α-Al(111) on a cubic Pd₁₆S₇(110) substrate was studied in r²SCAN+rVV10, where its work of separation per unit area equals 3.28 J m⁻², its minimum interfacial distance equals 2.33 Å and its V_CPD equals -0.675 eV.

Within r²SCAN+rVV10, P63/mmc Ti2AlN(0001) on Fm-3m Au(111) is found to have a work of separation per unit area of 4.79 J m⁻², a minimum interfacial distance of 2.78 Å and a V_CPD of -0.361 eV.